DFT results

ωB97X-D3(BJ) run on the product complex of the gas-phase ligand exchange Cu(iPr-amd) + Al(CH3)2Cl → CuCl + Al(iPr-amd)(CH3)2, singlet; iPr-amd: N,N'-diisopropylacetamidinate finished: Cu-H Mayer bond order (additional bond between the two reactants) = 0.15, C-Al distance (additional bond between the two reactants) = 2.33 Å, C-Al Mayer bond order (additional bond between the two reactants) = 0.13, total Hirshfeld charge on the first reactant's atoms = 0.34 e